DFT results

Q: What does DFT-PBEsol give for BaAs2O6 (P4_132, no. 213)?
A: The shear modulus is 45 GPa and the Young's modulus is 117 GPa.